Computed values

* rhombohedral Fe3CrO6 [R32]: r2SCAN+U maximum local magnetic moment 3.91 Bohr magnetons, net magnetization 0.00 T, ferromagnetic stabilization energy relative to the lowest competing magnetic order -187 meV per magnetic atom
* cubic Co2TiGe [Fm-3m]: r²SCAN maximum local magnetic moment 1.20 Bohr magnetons, net magnetization 0.48 T, unsigned degree of spin polarisation at EF 100 %, ferromagnetic stabilization energy relative to the lowest competing magnetic order 140 meV per magnetic atom; vs experimental value: saturation moment per atom 0.5 μB (low temperature compared to Tc, SQUID magnetometry)